compound & symmetry & case & method & remark & result \\
\hline
ordered MoSe₁.₂₅S₀.₇₅ & #8 & +0.5% strain applied along the [010] axis & r2SCAN+D3(BJ) & - & hole conductivity effective mass (directional harmonic mean) 0.840 mₑ; E_strain 0.240 meV/atom; tension-positive uniaxial stress 0.915 GPa \\
MgGeTi₂O₆ & #146 & biaxially strained by -3% in the (112̄0) plane & DFT (PBEsol) & - & hole conductivity effective mass (directional harmonic mean) 6.512 mₑ; E_strain 14.80 meV/atom; average in-plane stress (tensile positive) -7.353 GPa \\
ordered W₀.₅Mo₀.₅S₁.₇₅Se₀.₂₅ & #6 & biaxially strained by -1.6% in the (001) plane & GFN1-xTB (tight binding) & doubtful: it relaxed to a cell whose proportions differ from the given one's by over 8% & hole conductivity effective mass (directional harmonic mean) 0.922 mₑ; E_strain 5.943 meV/atom; average in-plane stress (tensile positive) -3.497 GPa \\
γ-P₃N₅ & - & under biaxial strain of +2.4% in the (001) plane, other dimensions fixed & revTPSS & - & hole conductivity effective mass (directional harmonic mean) 0.951 mₑ \\